{"compound": "BiZn2SbO6", "space_group": "R3", "system": "at 300 K", "method": "DFT-r2SCAN", "cubic anharmonicity of the forces at classical thermal amplitudes as a percentage of the harmonic term": 16, "100 × τ_4ph⁻¹/τ_total⁻¹ for heat-carrying modes": 16, "coherence contribution to lattice thermal conductivity in percent": 24}
{"compound": "trigonal SrPtSbO₆", "space_group": "No. 149", "system": "at a temperature of 600 K", "method": "DFT-r2SCAN", "cubic anharmonicity of the forces at classical thermal amplitudes as a percentage of the harmonic term": 21, "100 × τ_4ph⁻¹/τ_total⁻¹ for heat-carrying modes": 8, "coherence contribution to lattice thermal conductivity in percent": 9}